{"formula": "O diffusion along the Ir(111)/Al-terminated α-Al2O3(0001) coincidence interface", "case": "3:1 surface unit cells, twist angle 30°, in-plane strain in Al2O3 of -1.1% and -1.1%", "xc": "DFT (PBEsol)", "remark": "the same calculation in r2SCAN missed its lab check; an idealized interface; the cell's two interfaces act on each other across the thin layer", "interstitial O E_m ∥ [-101] [eV]": 1.12, "interstitial O E_m ∥ [1-21] [eV]": 1.12}
{"formula": "(101)-oriented α-cristobalite SiO2 with a single-silanol surface concentration of 4.9 × 10¹⁴ cm⁻²", "case": "O atom (bonded to W; one of 2 alike) of intact adsorbed WO2Cl2, θ = 0.61 nm⁻²", "xc": "r²SCAN ΔSCF on r²SCAN+rVV10 geometries", "remark": "not checked against measurements", "O 1s core-level shift (CLS) from the line of O bound to W in gas-phase WO2Cl2 [eV]": -0.84, "initial-state contribution to the oxygen 1s chemical shift from oxygen bonded to tungsten in WO2Cl2 vapour [eV]": -0.04, "O 1s core-level shift minus its initial-state part, relative to O bonded to W in gas-phase WO2Cl2 [eV]": -0.80}
{"formula": "am-Ga2O3", "case": "Ga atom (bonded to 6 O; 3.91 Å from the defect) at an O vacancy (charge +2; the missing O was bonded to 3 Ga; nearest metals Ga at 1.6 Å, Ga at 2.1 Å, Ga at 2.2 Å, Ga at 3.1 Å and Ga at 3.3 Å)", "xc": "DFT (r2SCAN)", "remark": "such values missed their lab check; a learned potential made the glass; includes a lasting rearrangement of the glass", "quadrupole interaction constant C_Q of the ⁷¹Ga nucleus [MHz]": -11.3, "asymmetry η_Q of the quadrupole coupling tensor": 0.69}
{"formula": "clean (111) surface of iridium", "case": "band of the umbrella of CH3 bonded to Si (3 modes per cell) at the reacting site after the step SiHMe3 → SiMe3* + H*, slab model with a cell area of 1.0 nm²", "xc": "rev-vdW-DF2", "remark": "such values missed their lab check in r2SCAN+rVV10; the product may have lower forms", "intensity-weighted harmonic frequency ΣI_iω_i/ΣI_i [cm-1]": 1227}